Calculated properties

Calculations on ZnGa3As4 in I-42m with r2SCAN meta-GGA yield a number of 3d electrons per zinc atom in filled states of 10, a Zn 3d-band center vs. E$_{F}$ (occupied states) of -6.59 eV, a number of 4s electrons per gallium atom in filled states of 1.1, a Ga 4s-band center vs. E$_{F}$ (occupied states) of -6.61 eV, a number of 4p electrons per gallium atom in filled states of 1.9 and a number of 4s electrons per arsenic atom in filled states of 1.5.

Calculations on YCo2RhSi2 in Imma with r2SCAN meta-GGA yield a number of 3p electrons per silicon atom in filled states of 2.9 and a Si 3p-band center vs. E$_{F}$ (occupied states) of -4.29 eV.

Calculations on ZrSnTe in P4/nmm with r2SCAN meta-GGA yield a number of 5s electrons per tellurium atom in filled states of 1.7, a Te 5s-band center vs. E$_{F}$ (occupied states) of -12.15 eV, a number of 5p electrons per tellurium atom in filled states of 4.4 and a Te 5p-band center vs. E$_{F}$ (occupied states) of -3.84 eV.

With r2SCAN meta-GGA, we obtain for Cd1 Hg2 O6 S1 in P$\bar{1}$, No. 2 a number of 5d electrons per mercury atom in filled states of 9.7, an occupied Hg 5d band centre relative to the VBM of -5.31 eV, a number of 4d electrons per cadmium atom in filled states of 9.9, an occupied Cd 4d band centre relative to the VBM of -6.28 eV, a number of 3p electrons per sulfur atom in filled states of 1.2 and an occupied S 3p band centre relative to the VBM of -6.38 eV.

Calculations on Ga2 Hf1 Pd3 in P$\bar{3}$m1, No. 164 with r2SCAN meta-GGA yield a number of 5d electrons per hafnium atom in filled states of 2.8, a Hf 5d-band center vs. E$_{F}$ (occupied states) of -3.23 eV, a number of 4d electrons per palladium atom in filled states of 9.2, a Pd 4d-band center vs. E$_{F}$ (occupied states) of -3.89 eV, a number of 4s electrons per gallium atom in filled states of 1.1 and a Ga 4s-band center vs. E$_{F}$ (occupied states) of -7.43 eV.

Calculations on ordered TiIBr$_{0.5}$Cl$_{0.5}$ in Pmn2$_{1}$, No. 31 with r2SCAN+U+rVV10 yield a number of 3p electrons per chlorine atom in filled states of 5.5 and an occupied Cl 3p band centre relative to the VBM of -4.50 eV.

With r2SCAN meta-GGA, we obtain for ordered BaHf$_{0.5}$Zr$_{0.5}$N$_{2}$ in P4mm, No. 99 a number of 2p electrons per nitrogen atom in filled states of 4.3 and an occupied N 2p band centre relative to the VBM of -1.79 eV.

Calculations on NaClO4·H2O in C2/c with r2SCAN meta-GGA yield a number of 1s electrons per hydrogen atom in filled states of 0.3, an occupied H 1s band centre relative to the VBM of -6.07 eV, a number of 3p electrons per chlorine atom in filled states of 1.4, an occupied Cl 3p band centre relative to the VBM of -7.15 eV, a number of 2p electrons per oxygen atom in filled states of 4.8 and an occupied O 2p band centre relative to the VBM of -2.65 eV.

Calculations on Br7 Cd2 Rb3 in I4/mmm, No. 139 with r2SCAN+rVV10 yield a number of 4p electrons per rubidium atom in filled states of 6.0, an occupied Rb 4p band centre relative to the VBM of -9.34 eV, a number of 4d electrons per cadmium atom in filled states of 10, an occupied Cd 4d band centre relative to the VBM of -7.20 eV, a number of 4p electrons per bromine atom in filled states of 5.7 and an occupied Br 4p band centre relative to the VBM of -1.16 eV.

Calculations on Ag2 Ba1 Bi2 in P4/nmm, No. 129 with r2SCAN+rVV10 yield a number of 5p electrons per barium atom in filled states of 6.0, a Ba 5p-band center vs. E$_{F}$ (occupied states) of -13.96 eV, a number of 4d electrons per silver atom in filled states of 9.9, an Ag 4d-band center vs. E$_{F}$ (occupied states) of -4.81 eV, a number of 6s electrons per bismuth atom in filled states of 1.9 and a Bi 6s-band center vs. E$_{F}$ (occupied states) of -10.95 eV.

With r2SCAN meta-GGA, we obtain for LiLa2Ir4Ge3 in P-4m2 a number of 5d electrons per lanthanum atom in filled states of 2.1, a La 5d-band center vs. E$_{F}$ (occupied states) of -3.04 eV, a number of 4f electrons per lanthanum atom in filled states of 0.2, a La 4f-band center vs. E$_{F}$ (occupied states) of -2.08 eV, a number of 5d electrons per iridium atom in filled states of 8.1 and an Ir 5d-band center vs. E$_{F}$ (occupied states) of -2.82 eV.

Calculations on Cu1 Pd2 Sn1 in Fm$\bar{3}$m, No. 225 with r2SCAN meta-GGA yield a number of 4d electrons per palladium atom in filled states of 9.4, a Pd 4d-band center vs. E$_{F}$ (occupied states) of -3.42 eV, a number of 3d electrons per copper atom in filled states of 9.8, a Cu 3d-band center vs. E$_{F}$ (occupied states) of -2.56 eV, a number of 5s electrons per tin atom in filled states of 1.3 and a Sn 5s-band center vs. E$_{F}$ (occupied states) of -8.48 eV.

Calculations on KNH2SO3 in Pbcm with r2SCAN meta-GGA yield a number of 3p electrons per sulfur atom in filled states of 1.3, an occupied S 3p band centre relative to the VBM of -6.08 eV, a number of 2p electrons per oxygen atom in filled states of 4.9 and an occupied O 2p band centre relative to the VBM of -2.54 eV.

With r2SCAN meta-GGA, we obtain for La2 Pd1 Pt2 Sn3 Y1 in Amm2, No. 38 a number of 5p electrons per tin atom in filled states of 2.8 and a Sn 5p-band center vs. E$_{F}$ (occupied states) of -2.92 eV.

Calculations on In5 Nb1 Ru6 in Cmmm, No. 65 with r2SCAN meta-GGA yield a number of 5p electrons per indium atom in filled states of 2.0 and an In 5p-band center vs. E$_{F}$ (occupied states) of -3.47 eV.

Calculations on Hg2 La1 in P6/mmm, No. 191 with r2SCAN meta-GGA yield a number of 5d electrons per lanthanum atom in filled states of 2.6, a La 5d-band center vs. E$_{F}$ (occupied states) of -2.13 eV, a number of 4f electrons per lanthanum atom in filled states of 0.2, a La 4f-band center vs. E$_{F}$ (occupied states) of -1.35 eV, a number of 5d electrons per mercury atom in filled states of 9.9 and a Hg 5d-band center vs. E$_{F}$ (occupied states) of -7.72 eV.

Calculations on ScRh2Ge2 in I4/mmm with r2SCAN meta-GGA yield a number of 4p electrons per germanium atom in filled states of 2.9 and a Ge 4p-band center vs. E$_{F}$ (occupied states) of -4.12 eV.

With r2SCAN meta-GGA, we obtain for La1 Pd2 Zn9 in I4$_{1}$/amd, No. 141 a number of 3d electrons per zinc atom in filled states of 10 and a Zn 3d-band center vs. E$_{F}$ (occupied states) of -7.43 eV.

With r2SCAN meta-GGA, we obtain for PaNbO5 in P2221 a number of 2p electrons per oxygen atom in filled states of 4.7 and an occupied O 2p band centre relative to the VBM of -2.24 eV.

With r2SCAN meta-GGA, we obtain for Co1 La6 Pd3 in P2$_{1}$/c, No. 14 a number of 4d electrons per palladium atom in filled states of 9.2 and a Pd 4d-band center vs. E$_{F}$ (occupied states) of -3.54 eV.

With r2SCAN meta-GGA, we obtain for Ag8 Al2 Zn3 in C2/m, No. 12 a number of 4d electrons per silver atom in filled states of 9.8, an Ag 4d-band center vs. E$_{F}$ (occupied states) of -5.07 eV, a number of 3d electrons per zinc atom in filled states of 10, a Zn 3d-band center vs. E$_{F}$ (occupied states) of -7.68 eV, a number of 3p electrons per aluminum atom in filled states of 3.0 and an Al 3p-band center vs. E$_{F}$ (occupied states) of -3.17 eV.

Calculations on ScNiRhAu in Pmmm with r2SCAN meta-GGA yield a number of 3d electrons per scandium atom in filled states of 1.9, a Sc 3d-band center vs. E$_{F}$ (occupied states) of -2.60 eV, a number of 3d electrons per nickel atom in filled states of 8.8, a Ni 3d-band center vs. E$_{F}$ (occupied states) of -1.50 eV, a number of 4d electrons per rhodium atom in filled states of 8.5 and a Rh 4d-band center vs. E$_{F}$ (occupied states) of -2.19 eV.

Calculations on S4 Sn1 Tl2 Zn1 in I$\bar{4}$2m, No. 121 with r2SCAN+rVV10 yield a number of 6s electrons per thallium atom in filled states of 1.8, an occupied Tl 6s band centre relative to the VBM of -4.40 eV, a number of 6p electrons per thallium atom in filled states of 1.0, a number of 3d electrons per zinc atom in filled states of 10, an occupied Zn 3d band centre relative to the VBM of -6.41 eV and a number of 5s electrons per tin atom in filled states of 1.2.

Calculations on C12H10Cl2N4Zn in C2/c with r2SCAN+rVV10 yield a number of 1s electrons per hydrogen atom in filled states of 0.7, an occupied H 1s band centre relative to the VBM of -6.39 eV, a number of 3p electrons per chlorine atom in filled states of 5.7 and an occupied Cl 3p band centre relative to the VBM of -1.28 eV.